Simulation summary

DFT-r2SCAN gives Ni incorporated on the Pd sublattice (site 3 of 3) in tetragonal Ti4Pd5Zn (P4/mmm, no. 123) (1 out of 20) (remark: doubtful: the cells may be in different spin or electronic states, so their differences needn't come from the stated change) a DOS near EF (about ±0.4 eV) of 0.770 states/eV per atom, a spin polarisation near the Fermi level of 14.16 %, a net spin magnetization integrated over the cell of 12.72 μB and a maximum local spin moment of 0.712 μB.